Q: What does r2SCAN give for YScV2O6 (P-3m1, #164) (FM spin arrangement)?
A: The average DOS within approximately ±0.2 eV of the Fermi level is 0.292 states/eV per atom, the spin polarization near EF is 93.64 % and the largest local spin magnetic moment μ_spin is 1.865 μB.

Task: estimate the LDA result for a sheet of HgGeS2.
Answer: computed band gap Eg 0.00 eV

Task: estimate the PBE result for a free-standing 2D crystal of Sn3PbS2Se2 (+0.75% equibiaxial in-plane strain) (remark: doubtful).
Answer: VBM depth below vacuum 4.48 eV

Q: What does r2SCAN give for AlSn (P3m1, #156)?
A: The average DOS within approximately ±0.2 eV of the Fermi level is 0.477 states/eV per atom.

Q: What does PBE give for TiV2NbO8 (Pm, #6)?
A: The shortest center-to-vertex distance in the Ti coordination polyhedron is 1.875 Å and the longest Ti bond length in the first coordination shell is 1.974 Å.

Q: What does PBE+U give for a free-standing 2D crystal of CuNiO4 (+1% equibiaxial in-plane strain)?
A: The electron work function is 7.97 eV.

Q: What does MACE-MPA-0 (machine-learned potential) give for ScZn2SbO6 (Fm-3m, #225)?
A: The lowest optical phonon frequency at Γ (imaginary shown as negative) is -327.0 cm-1.

Measurements on GaP (F-43m) find a Young's modulus of 139 GPa (polycrystal, 298 K). Measurements on GaP (zincblende, F-43m) find a shear modulus of 58 GPa (isotropic polycrystal average).
Q: What does GFN1-xTB (tight binding) give for hexagonal gallium phosphide?
A: The Voigt–Reuss–Hill shear modulus is 38.92 GPa, the Young's modulus (Voigt–Reuss–Hill average) is 98.32 GPa, the C11 is 125.7 GPa, the C12 is 46.45 GPa, the C13 is 32.84 GPa and the C33 is 146.6 GPa.